First-principles data

PBE+D3(BJ) run on GaBO₂Se (Ima2, #46) finished: effective mass of electrons = 0.36 m_0
DFT (r2SCAN) run on ordered Sn₀.₂₅Si₀.₇₅C (P4̄3m, #215) finished: effective mass of electrons = 0.49 m_0
PBE+D3(BJ) run on ordered Ga₀.₈₇₅Al₀.₁₂₅As (Cm, #8) (remark: doubtful: the gap is so narrow that the bands may be inverted) finished: effective mass of electrons = 0.02 m_0
PBE+D3(BJ) run on ordered In₀.₅Ga₀.₅Se (P6₃mc, #186) finished: effective mass of electrons = 0.08 m_0
SCAN run on B₅P₃As₂ (R3m, #160), +3% biaxial strain in (0001), no Poisson relaxation finished: effective mass of electrons = 0.33 m_0
DFT (PBEsol) run on ordered Mg₀.₅Zn₀.₅O (R3m, #160), (101̄0)-plane biaxial strain: -1.5% finished: effective mass of electrons = 0.24 m_0
DFT (PBE) run on K₆ZnTe₄ (potassium zinc telluride) (P6₃mc, #186) finished: effective mass of electrons = 0.27 m_0
DFT (PBEsol) run on rutile ZnF2 (P42/mnm), -1.5% uniaxial strain along [001] finished: effective mass of electrons = 0.43 m_0
DFT (PBEsol) run on ordered Zr₀.₈Hf₀.₂O₂ (R3̄m, #166), (0001)-plane biaxial strain: -1% finished: effective mass of electrons = 0.82 m_0
DFT (r2SCAN) run on perovskite KZnF3 (Pm-3m), -2.25% uniaxial strain along [001] finished: effective mass of electrons = 0.46 m_0
DFT (PBE) run on TlMnF₃ (thallium manganese fluoride) (Pm3̄m, #221), +2.25% [001] uniaxial strain (remark: doubtful) finished: effective mass of electrons = 0.50 m_0
rev-vdW-DF2 run on SnPbO₂ (tin lead oxide) (Cmc2₁, #36) finished: effective mass of electrons = 0.28 m_0
PBEsol+D3 run on ZnMgSiO₄ (I2₁2₁2₁, #24), +3% [010]/[100] shear strain finished: effective mass of electrons = 0.37 m_0
DFT (PBE) run on Bi4Ti3O12 (C2/m) finished: effective mass of electrons = 0.63 m_0
MS2 run on LuPb₂TaO₆ (lutetium lead tantalum oxide) (R3, #146) finished: effective mass of electrons = 1.01 m_0
GLLB-SC run on InGaAl₂Se₆ (indium gallium aluminum selenide) (Cm, #8), +2.4% biaxial strain in (001), no Poisson relaxation finished: effective mass of electrons = 0.30 m_0
DFT (PBE) run on MoTe4Br (P-1), at 2 GPa finished: effective mass of electrons = 0.37 m_0
DFT (PBEsol) run on ordered AlSb₀.₂As₀.₈ (R3m, #160) finished: effective mass of electrons = 0.32 m_0
DFT (LDA) run on CdBe3SSe3 (R3m) finished: effective mass of electrons = 0.69 m_0
PBE+D3(BJ) run on ordered InSe₀.₇₅S₀.₂₅ (P3m1, #156), +1.5% biaxial strain in (0001), no Poisson relaxation (remark: doubtful: the gap is so narrow that the bands may be inverted) finished: effective mass of electrons = 0.07 m_0
DFT (PBEsol) run on orthorhombic tridymite (SiO₂) (C222₁, #20), -0.5% [100] uniaxial strain finished: effective mass of electrons = 0.55 m_0 [experimental value: SiO2 (amorphous): electron mass = 0.5 m_e (film, tunnelling effective mass, thermally grown thin oxide, Fowler-Nordheim tunnelling)]
DFT (PBEsol) run on CuBiO₂ (copper bismuth oxide) (Immm, #71), (010)-plane biaxial strain: -2.25% finished: effective mass of electrons = 0.35 m_0
DFT (LDA) run on TiSi₄C₅ (R3m, #160) finished: effective mass of electrons = 1.07 m_0
revPBE run on Pb₂TiSnO₆ (lead titanium tin oxide) (I4mm, #107), (001)-plane biaxial strain: +0.5% finished: effective mass of electrons = 0.83 m_0